Simulation summary

## Pd segregated at the Σ3 (112)[1-10] symmetric tilt grain boundary in fcc Cu, substituting on the most open Cu site, one solute atom per 0.63 nm²
r2SCAN results
remark: this method missed its lab check
energy of the segregated solute minus that of the solute on a substitutional site in bulk Cu: -0.14 eV

## Pd at the coincidence interface of Cu(111) with N-terminated WC-type TaN(0001), one solute atom per 0.66 nm², matched at 4:3 surface cells, rotated by 30°, TaN strained by -0.6% and -0.6%
RPBE results
remark: not checked against measurements; an idealized interface, with no sites tried inside the TaN
segregation energy at the most stable site, relative to a substitutional site in bulk Cu (negative = favorable segregation): -0.05 eV

## Al at the coincidence interface of Cu(111) with bcc Ta(110), substituting on the most compressed Cu site, one solute atom per 0.78 nm², matched at 14:10 surface cells, rotated by 10.2°, Ta strained by 3.1% and -2.7%
r2SCAN results
remark: not checked against measurements; an idealized interface, with no sites tried inside the Ta
energy of the segregated solute minus that of the solute on a substitutional site in bulk Cu: 0.06 eV

## Si at the Cu(111)/TiN(111) coincidence interface with N-terminated TiN, one solute atom per 0.66 nm², matched at 4:3 surface cells, rotated by 30°, TiN strained by -2.4% and -2.4%
PBEsol results
remark: not checked against measurements; an idealized interface, with no sites tried inside the TiN
segregation energy at the most stable site, relative to a substitutional site in bulk Cu (negative = favorable segregation): -0.36 eV

## interfacial Co in the coincidence cell of Cu(111) on Ta-terminated trigonal Ta$_2$N(0001), substituting on the most compressed Cu site, one solute atom per 0.72 nm², matched at 13:9 surface cells, rotated by 13.9°, Ta2N strained by -1.2% and -1.2%
r2SCAN results
remark: not checked against measurements; an idealized interface, with no sites tried inside the Ta2N
energy of the segregated solute minus that of the solute on a substitutional site in bulk Cu: -0.02 eV

## In segregant at the O-terminated Cu(111)/SiO$_2$(0001) coincidence interface (SiO$_2$ as α-quartz), one solute atom per 0.66 nm², matched at 4:1 surface cells, rotated by 0°, SiO2 strained by 2.8% and 2.8%
r2SCAN results
remark: not checked against measurements; an idealized interface, with no sites tried inside the SiO2
segregation energy at the most stable site, relative to a substitutional site in bulk Cu (negative = favorable segregation): -0.91 eV